First-principles data

interstitial O impurity at the asymmetric Σ75 grain boundary (3 -4 0)/(2 -11 10) of bcc Mo, misorientation angle 52.2°, MLIP stability rank 104/142 (rank 1 most stable), solute coverage 0.67 atoms/nm² by r2SCAN + Landauer transport (remark: this method missed its lab check on pure metals' clean boundaries) → specific resistance added to the clean boundary's 0.049 fΩ m², specific resistance 0.994 fΩ m², mean electron reflection probability (incident from the (3 -4 0) grain) 54.3 %, mean electron reflection probability (incident from the (2 -11 10) grain) 53.6 %, Landauer conductance per area 0.5426 ×10¹⁵ S/m²
S-for-Ti substitution at the (101) twin boundary of C54-TiSi2, areal solute density 2.49 atoms/nm², lattice parameters ordered a < b < c by r2SCAN + Landauer transport (remark: this method missed its lab check on pure metals' clean boundaries; the solute changed the boundary's structure; may not be converged) → specific resistance added to the clean boundary's 0.457 fΩ m², specific resistance 1.44 fΩ m², mean electron reflection probability 48.1 %, Landauer conductance per area 0.3342 ×10¹⁵ S/m²
C in fcc Cu (at the Σ5 (001) twist GB), at interstitial sites, 3.13 atoms nm⁻² of solute by r2SCAN + Landauer transport (remark: this method missed its lab check on pure metals' clean boundaries; the solute changed the boundary's structure; may not be converged) → specific resistance added to the clean boundary's 0.329 fΩ m², specific resistance 0.487 fΩ m², mean electron reflection probability 35.0 %, Landauer conductance per area 0.7188 ×10¹⁵ S/m²
Σ3 (111)[1-10] symmetric tilt grain boundary of CsCl-structured RuAl with substitutional Co on Ru sites, solute concentration per unit boundary area: 3.24 nm⁻² by PBEsol + Landauer transport (remark: the same calculation in r2SCAN missed its lab check on pure metals' clean boundaries; the functionals differ widely on the added resistance; what a magnetic solute adds depends strongly on the functional; the functionals differ on the solute's moment; may not be converged; its magnetic state is unsure) → specific resistance added to the clean boundary's -0.29 fΩ m², specific resistance 1.20 fΩ m², mean electron reflection probability 62.5 %, Landauer conductance per area 0.5194 ×10¹⁵ S/m²
interstitial C at the asymmetric 53° grain boundary (12 -10 -2 3)/(-4 -6 10 13) in hcp Ru, MLIP stability rank 37/123 (rank 1 most stable), solute coverage 0.77 atoms/nm² by PBEsol + Landauer transport (remark: the same calculation in r2SCAN missed its lab check on pure metals' clean boundaries) → specific resistance added to the clean boundary's -0.015 fΩ m², specific resistance 0.772 fΩ m², mean electron reflection probability (incident from the (12 -10 -2 3) grain) 51.3 %, mean electron reflection probability (incident from the (-4 -6 10 13) grain) 58.6 %, Landauer conductance per area 0.7112 ×10¹⁵ S/m²
interstitial F at the Σ11 (113)[1-10] symmetric tilt grain boundary in fluorite CoSi2, solute concentration per unit boundary area: 2.13 nm⁻² by PBEsol + Landauer transport (remark: the same calculation in r2SCAN missed its lab check on pure metals' clean boundaries; may not be converged) → specific resistance added to the clean boundary's -0.22 fΩ m², specific resistance 1.65 fΩ m², mean electron reflection probability 57.2 %, Landauer conductance per area 0.3461 ×10¹⁵ S/m²
Mn at the Σ7 (321)[-111] symmetric tilt grain boundary in fcc Ir, substituting for Ir, 3.62 solute atoms per nm² by PBEsol + Landauer transport (remark: the same calculation in r2SCAN missed its lab check on pure metals' clean boundaries; what a magnetic solute adds depends strongly on the functional; may not be converged) → specific resistance added to the clean boundary's 0.114 fΩ m², specific resistance 0.838 fΩ m², mean electron reflection probability 62.8 %, Landauer conductance per area 0.7500 ×10¹⁵ S/m²
C11b MoSi2 bicrystal with W-for-Mo substitution at its (112)[1-10] symmetric tilt boundary, solute concentration per unit boundary area: 1.22 nm⁻² by PBEsol + Landauer transport (remark: the same calculation in r2SCAN missed its lab check on pure metals' clean boundaries; the solute hardly binds there; the solute's site lies off the boundary plane; may not be converged; sensitive to the cell, as the crystal has few channels) → specific resistance added to the clean boundary's -0.1 fΩ m², specific resistance 13.6 fΩ m², mean electron reflection probability 66.2 %, Landauer conductance per area 0.04876 ×10¹⁵ S/m²
(110)-twinned MnP-type NiSi with Si replaced by Cu at the twin boundary, solute concentration per unit boundary area: 2.94 nm⁻² by LAK + Landauer transport (remark: the same calculation in r2SCAN missed its lab check on pure metals' clean boundaries; may not be converged) → specific resistance added to the clean boundary's 0.4 fΩ m², specific resistance 1.58 fΩ m², mean electron reflection probability 48.7 %, Landauer conductance per area 0.3074 ×10¹⁵ S/m²
interstitial C at the asymmetric 35.4° grain boundary (1 -4 1)/(-11 -4 5) (Σ27) in bcc W, site ranked 11 of 77 from the most stable by a learned potential, 0.78 solute atoms per nm² by PBEsol + Landauer transport (remark: the same calculation in r2SCAN missed its lab check on pure metals' clean boundaries) → specific resistance added to the clean boundary's 0.082 fΩ m², specific resistance 1.45 fΩ m², mean electron reflection probability (incident from the (1 -4 1) grain) 58.0 %, mean electron reflection probability (incident from the (-11 -4 5) grain) 57.2 %, Landauer conductance per area 0.3981 ×10¹⁵ S/m²
fcc Rh Σ5 (310)[001] symmetric tilt grain boundary with Cu segregant, Rh-site substitution, solute areal density 1.09 nm⁻² by r2SCAN + Landauer transport (remark: this method missed its lab check on pure metals' clean boundaries; may not be converged) → specific resistance added to the clean boundary's 0.012 fΩ m², specific resistance 0.537 fΩ m², mean electron reflection probability 55.9 %, Landauer conductance per area 1.042 ×10¹⁵ S/m²
Σ3 (111)[1-10] symmetric tilt grain boundary of CsCl-structured NiAl with substitutional Co on Al sites, solute concentration per unit boundary area: 7.04 nm⁻² by PBEsol + Landauer transport (remark: the same calculation in r2SCAN missed its lab check on pure metals' clean boundaries; the functionals differ widely on the added resistance; what a magnetic solute adds depends strongly on the functional; may not be converged) → specific resistance added to the clean boundary's 0.797 fΩ m², specific resistance 1.48 fΩ m², mean electron reflection probability 61.5 %, Landauer conductance per area 0.4169 ×10¹⁵ S/m²
S substituting for Cu at the (211) twin boundary in θ-CuAl2, solute concentration per unit boundary area: 1.36 nm⁻² by PBEsol + Landauer transport (remark: the same calculation in r2SCAN missed its lab check on pure metals' clean boundaries; may include another fault beside the boundary; may not be converged) → specific resistance added to the clean boundary's 0.167 fΩ m², specific resistance 1.03 fΩ m², mean electron reflection probability 50.5 %, Landauer conductance per area 0.4886 ×10¹⁵ S/m²
ruthenium on the Sc sublattice at the Σ5 (310)[001] symmetric tilt grain boundary in L1₂-ordered Al3Sc, solute concentration per unit boundary area: 0.95 nm⁻² by LAK + Landauer transport (remark: the same calculation in r2SCAN missed its lab check on pure metals' clean boundaries; may not be converged) → specific resistance added to the clean boundary's 0.3 fΩ m², specific resistance 2.11 fΩ m², mean electron reflection probability 54.9 %, Landauer conductance per area 0.2607 ×10¹⁵ S/m²